Computed values

compound & case & theory & remark & shortest Ge–Si bond [Å] & distance from Ge to its farthest bonded Si neighbor [Å] & Ge–Si bond length to the adsorbate [Å] \\
\hline
p(2×2) asymmetric-dimer phase of clean Si$_{0.5}$Ge$_{0.5}$(100) & surface Ge atom (bonded to 3 Si, and to Si of the adsorbate; 0.5 Å below the adsorbate-free surface's top heavy atom) beside reacted SiCl4 (split into Cl3Si (on Ge) and Cl (on Si)), at a coverage of 0.82/nm² & r2SCAN+rVV10 & one random arrangement of the alloy; other products may be lower & 2.40 & 2.45 & 2.35 \\